[PET-OMAD-S (machine-learned potential)] cubic Zn4TeO3 (P-43m): incompressibility = 103 GPa
[PET-OMat-S (machine-learned potential)] Ta2Ag (P-3m1): incompressibility = 160 GPa
[PET-OMAD-S (machine-learned potential)] cubic Li2CuGe (F-43m): incompressibility = 65 GPa
[GGA-PBEsol] rhombohedral InScAl2N4 (R-3m): incompressibility = 224 GPa
[PET-OMAD-S (machine-learned potential)] NaCl-type LaSe: incompressibility = 86 GPa; vs measured: bulk modulus = 74 GPa
[GGA-PBEsol] rock salt ZrC (Fm-3m): incompressibility = 237 GPa; vs measured: bulk modulus = 220 GPa (single crystal, 298 K)
[GGA-PBEsol] SiC (P-6m2): incompressibility = 200 GPa; vs measured: SiC (phase not stated): bulk modulus = 224 GPa
[GGA-PBEsol] trigonal ScAlN2 (P3m1), (0001) biaxial strain, ε = -1.5%: incompressibility = 174 GPa